Task: estimate the DFT-r2SCAN result for Mo₂Zn₃Ga [P4₁32, #213].
Answer: bulk modulus B0 182 GPa

Q: What does DFT-r2SCAN give for TiSn₂O₆ [Pbcn, #60]?
A: The bulk modulus B0 is 210 GPa.

Task: estimate the r2SCAN+rVV10 result for NiCuBi [Fm3̄m, #225].
Answer: bulk modulus B0 108 GPa

Q: What does DFT-r2SCAN give for ZnGaBr3 [P21/c]?
A: The bulk modulus B0 is 8 GPa.

Q: What does DFT-r2SCAN give for Os₅ZnAl₇ [I4mm, #107]?
A: The bulk modulus B0 is 212 GPa.

Task: estimate the r2SCAN+U result for BaLaCuTiO6 [P4/mmm].
Answer: bulk modulus B0 163 GPa

Task: estimate the DFT-r2SCAN result for CaRhO3 [I4/m].
Answer: bulk modulus B0 154 GPa

Q: What does DFT-r2SCAN give for SiC [P-3m1]?
A: The bulk modulus B0 is 219 GPa.
In experiments on SiC (β (cubic), F-43m), the bulk modulus is 224 GPa.

Q: What does DFT-r2SCAN give for Ca₇Al₄Ge₆ [C2/m, #12]?
A: The bulk modulus B0 is 52 GPa.

Task: estimate the DFT-r2SCAN result for ScZnPO [R-3m].
Answer: bulk modulus B0 112 GPa

Q: What does DFT-r2SCAN give for NiPd₁₅BeBi₇ [P1, #1]?
A: The bulk modulus B0 is 114 GPa.

Q: What does DFT-r2SCAN give for Mn3Fe8Si5 [Pm-3m]?
A: The bulk modulus B0 is 236 GPa.

Task: estimate the DFT-r2SCAN result for Bi₂Al₈O₁₅ [C2/c, #15].
Answer: bulk modulus B0 175 GPa

Q: What does r2SCAN+rVV10 give for NaCdAlF₆ [P6₃22, #182]?
A: The bulk modulus B0 is 86 GPa.

Task: estimate the r2SCAN+U result for Bi2Mg8O11 [P21].
Answer: bulk modulus B0 99 GPa

Q: What does r2SCAN+rVV10 give for Nb₃I₇ [Cmce, #64]?
A: The bulk modulus B0 is 17 GPa.

Task: estimate the DFT-r2SCAN result for SrZn₄ [I4/mmm, #139].
Answer: bulk modulus B0 55 GPa

Task: estimate the DFT-r2SCAN result for Ag24GaSi7O32 [R3].
Answer: bulk modulus B0 107 GPa

Task: estimate the r2SCAN+rVV10 result for CsMgSiTe₃ [P2₁/c, #14].
Answer: bulk modulus B0 16 GPa

Task: estimate the r2SCAN+U result for LuFe₂O₅ [P2₁/c, #14].
Answer: bulk modulus B0 169 GPa

Task: estimate the DFT-r2SCAN result for CaCu₄P₂ [P4₂/mnm, #136].
Answer: bulk modulus B0 115 GPa

Q: What does r2SCAN+rVV10 give for CsAgBr₂ [Cmcm, #63]?
A: The bulk modulus B0 is 22 GPa.

Task: estimate the DFT-r2SCAN result for Sc₂ZrO₄ [Cmcm, #63].
Answer: bulk modulus B0 200 GPa

Q: What does DFT-r2SCAN give for Na3Y4AgSe4S4 [Cm]?
A: The bulk modulus B0 is 48 GPa.

Q: What does DFT-r2SCAN give for TiFeSb [F-43m]?
A: The bulk modulus B0 is 102 GPa.

Q: What does r2SCAN+U give for Li3BiNi2O6 [Fddd]?
A: The bulk modulus B0 is 117 GPa.

Task: estimate the DFT-PBEsol result for Ni₃Cu₂ [C2/m, #12].
Answer: bulk modulus B0 203 GPa

Task: estimate the r2SCAN+rVV10 result for Y₅GaTe₅ [C2/m, #12].
Answer: bulk modulus B0 51 GPa

Task: estimate the r2SCAN+rVV10 result for KSc₃S₄ [R3̄m, #166].
Answer: bulk modulus B0 75 GPa

Q: What does DFT-r2SCAN give for MoNi₄Cu₂Pb [I4̄m2, #119]?
A: The bulk modulus B0 is 108 GPa.

Task: estimate the DFT-r2SCAN result for ErMgAg [P6̄2m, #189].
Answer: bulk modulus B0 65 GPa

Q: What does DFT-r2SCAN give for Fe₄Ni₅Al₁₀ [P4/m, #83]?
A: The bulk modulus B0 is 131 GPa.